r²SCAN gives a Zn atom (bonded to 5 O; to 4 O without the defect; 3.82 Å from the defect) at interstitial H (charge -1; as H on metal; nearest metals Zn at 1.8 Å, In at 1.8 Å, In at 2.6 Å, In at 3.2 Å and Ga at 3.3 Å) in am-InGaZnO₄ (remark: such values missed their lab check; a learned potential made the glass; usually not the lowest form at this charge; includes a lasting rearrangement of the glass) a C_Q (e²qQ/h) of ⁶⁷Zn of -22.8 MHz and a η (EFG) of 0.53.